crystal & case & theory & remark & BE(S 2p3/2) relative to E$_{vac}$ of the surface prior to adsorption (single-line experimental calibration) [eV] \\
\hline
HfO$_2$ (amorphous, 6.7 surface OH per nm²) & S atom (bonded to 2 O, and to O of the surface) of intact adsorbed SO2, adsorbate coverage of 0.84 per nm² & r2SCAN ΔSCF on r2SCAN+rVV10 geometries & its lab check passed, but had no case like this; one small patch, and a learned potential made the glass & 171.21 \\